Calculated properties

According to BEEF-vdW, the (001) facet of Pd8Pt [I4/mmm, #139] (7.8 Å thick) has a density of states within about 0.2 eV of the Fermi level of 2.046 states/eV per atom.